r2SCAN meta-GGA run on FeCo5Ni12 (Cmmm) finished: net magnetization = 1.14 μ_B/atom
r2SCAN meta-GGA run on TaInCoSe3 (P21/m) finished: net magnetization = 0.19 μ_B/atom
r2SCAN meta-GGA run on Fe2Ca2Si2C (C2/m) finished: net magnetization = 0.00 μ_B/atom
r²SCAN+U run on MnInBF6 (C2) finished: net magnetization = 0.56 μ_B/atom
r2SCAN meta-GGA run on NiFe5Hf6 (Immm) finished: net magnetization = 0.00 μ_B/atom
r2SCAN meta-GGA run on NbMnFeAl (F-43m) finished: net magnetization = 1.25 μ_B/atom
r2SCAN meta-GGA run on ZnNi4Ti5 (P4/mmm) finished: net magnetization = 0.00 μ_B/atom
r2SCAN meta-GGA run on Ir6FeTi5 (Immm) finished: net magnetization = 0.17 μ_B/atom
r2SCAN meta-GGA run on Sr2RhAl2 (R-3m) finished: net magnetization = 0.00 μ_B/atom
r2SCAN meta-GGA run on IrRb3F7 (Cm) finished: net magnetization = 0.09 μ_B/atom
r²SCAN+U run on CrAl2O5 (C2/c) finished: net magnetization = 0.25 μ_B/atom
r2SCAN meta-GGA run on Sn6Ru4Gd (I-42m) finished: net magnetization = 0.00 μ_B/atom